DFT results

Task: estimate the DFT-r2SCAN result for Ti3C in R-3m (no spin).
Answer: heat of formation -0.52 eV per atom